Computed values

[r²SCAN+SOC] cubic Cu4PdSb in F-43m, cubic, strained +2.25% in shear between [001] and [110]: density of states within about 0.2 eV of the Fermi level = 0.388 states/eV per atom, energy relative to the unstrained cell = 0.971 meV/atom, shear stress = 1.017 GPa
[r²SCAN+D3(BJ)] CsCl-type LaIn: density of states within about 0.2 eV of the Fermi level = 0.459 states/eV per atom, mean Fermi velocity = 4.116 10⁵ m/s, Drude plasma energy (mean over directions) = 3.195 eV, resistivity times mean free path, ρλ (mean over directions) = 32.57 10⁻¹⁶ Ω m²